First-principles data

At the dielectric-dependent r²SCAN hybrid on r²SCAN geometries level, Fe interstitial at the perfect 60° dislocation in cubic silicon (Fd-3m) (Burgers vector 1/2⟨110⟩, line along ⟨110⟩, glide plane (111), core structure: glide set, with a 5/7 ring and its core atoms paired along the line, one defect per 15.4 Å of line) (remark: the same calculation in r2SCAN missed its lab check) shows an E_b to the dislocation (q = +1, E_b > 0 attractive) of 0.22 eV.

At the r²SCAN on PBEsol geometries level, yttrium replacing tungsten at the pure screw (1/2)⟨111⟩ dislocation in cubic tungsten (Im-3m) (b = 1/2⟨111⟩, line direction ⟨111⟩, defect spacing of 8.2 Å along the line) (remark: this method missed its lab check) shows a binding energy to the dislocation (positive = attractive) of 0.55 eV.

According to HSE06 on r²SCAN geometries, substitutional Ga on the Si site at the Si-core 90° Shockley partial in the basal plane of hexagonal silicon carbide (P6_3mc) (4H polytype, Burgers vector 1/3⟨1-100⟩, line along ⟨11-20⟩, glide plane (0001), core structure: glide set, with the double-period reconstruction, one defect per 12.3 Å of line) (remark: the same calculation in r2SCAN missed its lab check in Si) has an E_b to the dislocation (q = -1, E_b > 0 attractive) of 0.57 eV.

According to HSE06 on r²SCAN geometries, Zn_i at the Ga-terminated core of the 30° Shockley partial in cubic gallium(III) arsenide (F-43m) (Burgers vector 1/6⟨112⟩, line along ⟨110⟩, glide plane (111), core structure: glide set, with its core atoms paired along the line, one defect per 16.0 Å of line) (remark: the same calculation in r2SCAN missed its lab check in Si; the core shifts or is rebuilt, so it depends on the defects' spacing; includes the potential of a charged line, which depends on the cell) has a segregation energy to the dislocation with E_F at VBM + 0.42 eV, sign chosen so that positive means attraction of 1.36 eV and a segregation energy to the dislocation with E_F at VBM + 1.27 eV, sign chosen so that positive means attraction of 1.44 eV.

At the RPBE on PBEsol geometries level, ruthenium replacing molybdenum at the pure edge (1/2)⟨111⟩ dislocation in cubic molybdenum (Im-3m) (b = 1/2⟨111⟩, line direction ⟨112⟩, slip plane (110), defect spacing of 7.7 Å along the line) (remark: the same calculation in r2SCAN missed its lab check in other metals) shows a binding energy to the dislocation (positive = attractive) of 0.86 eV.